{"compound": "V₂NbC₂", "space_group": "R3̄m", "system": "(112̄0) facet, d_slab = 7.5 Å", "method": "r²SCAN", "density of states within about 0.2 eV of the Fermi level [states/eV per atom]": 0.470, "spin polarisation near the Fermi level [%]": -1.29, "largest spin moment on one atom [μB]": 0.812}
{"compound": "Ti2Al", "space_group": "P-62m", "system": "(10-10) surface, 4.3 Å film", "method": "SG4", "density of states within about 0.2 eV of the Fermi level [states/eV per atom]": 1.002}
{"compound": "Mn4GaAl5", "space_group": "C2/m", "system": "(100) surface, 17.7 Å film", "method": "AM05", "density of states within about 0.2 eV of the Fermi level [states/eV per atom]": 0.747, "spin polarisation near the Fermi level [%]": -21.88, "largest spin moment on one atom [μB]": 3.692}
{"compound": "La6PAs5", "space_group": "C2/m", "system": "(010) surface, 6.5 Å film", "method": "r²SCAN", "density of states within about 0.2 eV of the Fermi level [states/eV per atom]": 0.494}